Computed values

r2SCAN+rVV10 gives wurtzite AlN with Lu on 41.7% of the cation sites (stress-free, one quasi-random Al28Lu20N48 cell) a vL along c at constant D of 6.03 km s⁻¹.